Crystal & Space group & Theory & Magnetic moment per atom [μ_B/atom] \\
\hline
NiCaSb & F$\bar{4}$3m & r2SCAN & 0.00 \\
Mo2Os2N & P63/mmc & r2SCAN & 0.00 \\
SnPdTe$_{4}$ & P2/m & r2SCAN+rVV10 & 0.00 \\
Li$_{6}$O$_{2}$Te & P$\bar{3}$1m & HSE06 & 0.00 \\
BeCu$_{8}$Pt$_{16}$Lu$_{7}$ & Imm2 & r2SCAN & 0.00 \\
CuNa$_{3}$GeSi$_{3}$ & Pmn2$_{1}$ & r2SCAN & 0.00 \\
Ca3Al2Te2O12 & P1 & r2SCAN & 0.00 \\
disodium disilicate & I$\bar{4}$ & r2SCAN & 0.00 \\
Ni$_{3}$Zr$_{2}$Si$_{4}$ & Cmce & r2SCAN & 0.00 \\
Be$_{15}$Mg$_{15}$Tl$_{2}$S$_{32}$ & P$\bar{4}$ & r2SCANh & 0.00 \\
WMg$_{3}$N$_{4}$ & Pmn2$_{1}$ & r2SCAN+rVV10 & 0.00 \\
La2Si2O7 & P21/c & HSE06 & 0.00 \\